At the DFT-PBEsol level, the (10-11) surface of V3Ru2Ga2 (space group R-3m) (3.6 Å film) shows a WF of 4.77 eV. According to GAM, a neutral missing Pt atom (site 1 of 2) in TaPt (space group Pmma, #51) (24-atom cell) has an average DOS within approximately ±0.4 eV of the Fermi level of 0.656 states/eV per atom. At the DFT-PBEsol level, a neutral missing C atom (next to 3 Hf and 3 Ti) in HfTi$_{4}$Al$_{2}$C$_{3}$ (space group R-3m, #166) (40-atom cell) shows an average DOS within approximately ±0.4 eV of the Fermi level of 0.403 states/eV per atom. At the hybrid DFT (HSE06) level, Sc$_{3}$Ni$_{4}$P$_{4}$ (space group C2/m, #12) shows an average DOS within approximately ±0.4 eV of the Fermi level of 0.226 states/eV per atom.